DFT results

r²SCAN+rVV10 predicts that a surface Ru atom (bonded to 9 Ru, and to Al of the adsorbate; level with the adsorbate-free surface's top heavy atom) beside intact adsorbed AlMeCl2 on pristine ruthenium (0001) substrate (adsorbate coverage of 0.99 per nm²) (remark: at best metastable, as a reacted form is lower) has a minimum Ru–Ru bond length of 2.58 Å, a maximum Ru–Ru bond length of 2.77 Å and a r(Ru_surf–Al_ads) of 2.54 Å.